{"compound": "orthorhombic AlRuTi", "space_group": "Amm2", "method": "LDA", "remark": "doubtful: it includes the strain energy of another functional's geometry", "formation energy [eV/atom]": -0.39}
{"compound": "monoclinic AuK2Rb2Br2Cl", "space_group": "P2/m", "method": "LDA", "formation energy [eV/atom]": -1.59}
{"compound": "Sr2HgSn", "space_group": "Fm-3m", "method": "PBEsol", "volume [Å³/atom]": 31.3}
{"compound": "tetragonal WLiNaO4", "space_group": "I-4", "method": "PBEsol", "bulk modulus [GPa]": 31}
{"compound": "tetragonal ZrAgP2", "space_group": "P4/nmm", "method": "r2SCAN", "formation energy [eV/atom]": -0.68}
{"compound": "orthorhombic SiO2", "space_group": "P212121", "method": "PBEsol", "hole mass (harmonic mean over directions) [m_e]": 1.789}
{"compound": "tetragonal GaIn2BP4", "space_group": "I-42m", "system": "cell parameters taken from In2GaBAs4", "method": "PBEsol", "bulk modulus [GPa]": 47}
{"compound": "orthorhombic SNF3", "space_group": "Pnma", "method": "SevenNet-0+D3(BJ) (machine-learned potential)", "formation energy [eV/atom]": -0.87}
{"compound": "rhombohedral Co3VSe6", "space_group": "R-3", "method": "PBEsol", "net magnetic moment [μB/atom]": 0.19}
{"compound": "CoNiPt2", "space_group": "P-6m2", "method": "HSE06", "net magnetic moment [μB/atom]": 1.00}
{"compound": "tetragonal Pt4Ru5", "space_group": "I4/mmm", "system": "+1% [110] uniaxial strain", "method": "HSE06", "volume [Å³/atom]": 14.1}
{"compound": "hexagonal SnFe2La", "space_group": "P63/mmc", "system": "cell parameters taken from LaFe2Ge", "method": "LDA", "remark": "doubtful: the result may have an error that comes from the set-up or the analysis", "magnetocrystalline anisotropy (positive for an easy axis) [meV/atom]": 0.011, "magnetocrystalline anisotropy per volume (positive for an easy axis) [MJ/m³]": 0.103}